Computed values

Task: estimate the PET-MAD-S 1.6 (machine-learned potential) result for Zn2CdMg4STe6 (Cm).
Answer: formation energy per atom -0.91 eV per atom

Q: What does optB86b-vdW give for L12 Cu3Au (Pm-3m) (remark: doubtful)?
A: The average Fermi velocity is 8.424 10⁵ m/s.

Q: What does PET-OMat-S (machine-learned potential) give for MnCu4In3 (P3m1)?
A: The formation energy per atom is 0.25 eV per atom.

Q: What does PET-MAD-S 1.6+D3(BJ) (machine-learned potential) give for SrLiTeF (P4/nmm)?
A: The formation energy per atom is -2.63 eV per atom.

Task: estimate the PBEsol result for CsMnF6 (R-3m).
Answer: spin polarisation of the electronic states near the Fermi level 100 % and maximum atom-resolved spin moment 1.624 μ_B

Q: What does HSE06 give for Be3HgSe4 (P-43m)?
A: The incompressibility is 72 GPa.

Task: estimate the LDA result for MnFePt4Ga2 (P4/mmm).
Answer: volume per atom 13.7 Å3/atom

Task: estimate the rigid-ion Morse (force field) result for Cu2FeAlO4 (P312).
Answer: volume per atom 10.4 Å3/atom

Q: What does SCAN give for Ca3AsClBr2 (P4/mmm)?
A: The formation energy per atom is -2.16 eV per atom.

Q: What does mTASK give for Ca2CdO3 (C2/c) (remark: doubtful)?
A: The harmonic average of the effective mass of holes over crystal directions is 1.682 m0.

Q: What does r²SCAN give for Li5HCl4 (I4/mmm)?
A: The me* is 0.93 m0.

Q: What does PET-OMAD-S (machine-learned potential) give for Sr2Zn2As3 (C2/m) (-3.6% (001) biaxial strain)?
A: The E_strain is 19.89 meV/atom and the average in-plane stress (σxx + σyy)/2 (tensile > 0) is -3.954 GPa.

Q: What does r²SCAN give for MgCdZn4O6 (P3) (-1.5% biaxial strain in the (0001) plane)?
A: The calculated band-gap energy is 1.34 eV.

Task: estimate the PBEsol result for Ti2NbVO8F2 (Cm) (at the lattice parameters of Zr2NbVO8F2) (remark: doubtful).
Answer: me* 2.08 m0

Task: estimate the r²SCAN result for CuTePSe (R3m).
Answer: volume per atom 24.2 Å3/atom

Task: estimate the PBEsol result for MoNi5 (P-62m) (at a pressure of 10 GPa).
Answer: density of states within about 0.2 eV of the Fermi energy 1.095 states/eV per atom

Q: What does r²SCAN give for Sr4Li3AgTe4F4 (I-42m) (under uniaxial strain of -3% in the [110] direction)?
A: The unit-cell edge length a is 6.033 Å, the lattice parameter c is 19.33 Å, the theoretical density is 5.032 g cm⁻³, the nearest-neighbor distance averaged over all atoms is 2.624 Å, the smallest first-neighbour distance of lithium is 2.738 Å and the maximum first-shell Li–neighbour separation r_max is 3.017 Å.

Task: estimate the PBEsol result for mu-Mo6Co7 (at a pressure of 4.5 GPa).
Answer: density of states within about 0.4 eV of the Fermi energy 1.160 states/eV per atom, spin polarisation of the electronic states near the Fermi level -4.82 % and maximum atom-resolved spin moment 0.924 μ_B

Q: What does rSCAN give for SrCuTeO6 (P-31m) (remark: doubtful: it includes the strain energy of another functional's geometry)?
A: The formation energy per atom is -1.19 eV per atom.

Task: estimate the HSE06 result for BaNiF6 (R-3m).
Answer: volume per atom 13.7 Å3/atom

Task: estimate the HSE06 result for Mg3BN3 (P4/mmm) (+1% uniaxial strain along [001]).
Answer: calculated band-gap energy 1.43 eV

Task: estimate the PBEsol result for Ga4Al2AsSb5 (C2) (-1% biaxial strain in the (001) plane).
Answer: volume per atom 27.3 Å3/atom

Q: What does HSE06 give for Cd5MgSe4Te2 (P3m1) (under uniaxial strain of +1.6% in the [11-20] direction)?
A: The mean transverse normal strain is -0.551 %.

Q: What does HSE03 give for NpBr3 (P63/m) (+0.8% (0001) biaxial strain)?
A: The calculated band-gap energy is 2.97 eV.